Q: What does rev-vdW-DF2 give for the reaction Ir(EtCp)(cod)* → Ir(EtCp)* + cod* on Ir(211) precovered with 7.7 O per nm² (1.82 nm² cell, cod: 1,5-cyclooctadiene) (remark: this method missed its lab check on clean surfaces' barriers)?
A: The activation energy from the adsorbed reactant is 1.42 eV.

Task: estimate the rev-vdW-DF2 result for the reaction Rh(MeCp)(chd)* → Rh(chd)* + (MeCp)* on Rh(111) precovered with 7.6 O per nm² (1.57 nm² cell, chd: 1,3-cyclohexadiene) (remark: this method missed its lab check on clean surfaces' barriers; includes a transfer of charge that depends on the cell, and is probably overstated; the layer has a lower arrangement that the search missed; the search may have missed a lower arrangement of the layer).
Answer: activation energy from the adsorbed reactant 1.11 eV

Task: estimate the optB88-vdW//rev-vdW-DF2 result for the reaction Mo(PhEt)2* → Mo(PhEt)* + PhEt* on Mo(110) precovered with 9.1 O per nm² (1.75 nm² cell, PhEt: ethylbenzene) (remark: the same calculation in rev-vdW-DF2 missed its lab check on clean surfaces' barriers; includes a transfer of charge that depends on the cell, and is probably overstated; the path may rise further; only an estimate, as no saddle converged).
Answer: activation energy from the adsorbed reactant 1.27 eV